Crystal & Case & Functional & Remark & Relaxation contribution to the Zn 2p3/2 chemical shift with respect to the substrate peak [eV] \\
\hline
hydroxyl-terminated wurtzite ZnO(0001) with bridging OH at a surface density of 5.6 nm⁻² & surface Zn atom (bonded to 3 O, and to Cl of the adsorbate; 1.3 Å below the adsorbate-free surface's top heavy atom) beside reacted SiMe3Cl (split into C3H9Si (on O) and Cl (on Zn)), 0.92 nm⁻² coverage & r2SCAN ΔSCF on r2SCAN+rVV10 geometries & its lab check passed, but had no case like this; the slab has an unscreened polarization field; other products may be lower & 0.09 \\